Calculated properties

According to HSE06+D3, C5H5N3O [P-1, No. 2] has a calculated band gap of 3.78 eV. At the DFT (r2SCAN) level, the Mn-Ni-Pt compound MnNiPt6 [I4/mmm, No. 139] shows a calculated band gap of 0.00 eV. At the DFT (r2SCAN) level, CoAg5 [Cmmm] (remark: not the ground state) shows a density of states within about 0.2 eV of the Fermi level of 0.289 states/eV per atom, a spin polarisation near the Fermi level of -6.65 % and a largest spin moment on one atom of 2.025 μB. At the MACE-MPA-0 (machine-learned potential) level, the Ta-W compound Ta2W3 [R-3m, No. 166] (-4.5% uniaxial strain along [0001], other dimensions held) shows an energy relative to the unstrained cell of 54.76 meV/atom and a uniaxial stress, positive in tension of -24.90 GPa. As measured, InGaO3 (β-Ga2O3 type, C2/m) has a band gap of 3.3 eV (approximate). According to hybrid DFT (HSE06), InGaO3 (indium gallium oxide) [C2/c, No. 15] has a calculated band gap of 3.22 eV. According to hybrid DFT (HSE06), TaRuCu3Pt [Cm] (Cm order with 42% unlike pairs) has a density of states within about 0.4 eV of the Fermi level of 0.501 states/eV per atom. At the DFT-PBEsol level, GaAl5As6 (gallium aluminum arsenide) [Pmm2, No. 25] (-1.2% biaxial strain in the (001) plane) shows a lattice constant a of 3.971 Å, a lattice constant b of 11.91 Å, a lattice constant c of 5.735 Å, a density of 4.004 g/cm³, a mean distance to the nearest neighbour of 2.448 Å and a shortest distance from Al to its first shell of neighbours of 2.449 Å. According to PBEsol+D3(BJ), cubic RbCdF3 [Pm-3m] has a volume of 16.7 Å³/atom.